Computed values

MgZn2O3 (10-10) in P-3m1, #164 (7.8 Å thin film) was studied in HSE12s, where its CBM depth below vacuum equals 4.29 eV.
A (010) film of RbAg2Cl3 (about 8 Å thick (on the ordered crystal's own axes)) was studied in SCAN+rVV10, where its CBM depth below vacuum equals 3.19 eV.
Within MS-B86bl, a slab cut parallel to the (001) plane of Sr2SbBr (~10 Å thick ({100} of the parent cubic lattice), outermost Sb replaced by P) is found to have a CBM depth below vacuum of 1.80 eV.
Within DFT-HSE06, the (100) surface of NaHgPS4 in I-4 (15.9 Å film) (remark: doubtful: the cells may differ in a second way, such as a distortion that only some of them made, so their differences needn't come from the stated change) is found to have a CBM depth below vacuum of 2.90 eV.